the [Zr(C2H3O2)(OH)(H2O)5]2+ cation in aqueous media (dodecahedral, singlet, ligand bound by 2 carboxyl O; ligand, in any protonation state: acetate) was studied in B3LYP-D4/C-PCM with 12 explicit outer waters, where its mean bond length from Zr to the ligand's carboxyl O equals 2.311 Å, its mean bond length from Zr to hydroxide equals 2.040 Å, its mean bond length from Zr to water equals 2.250 Å, its number of hydrogen bonds donated to the outer waters equals 10 and its number of hydrogen bonds accepted from the outer waters equals 4.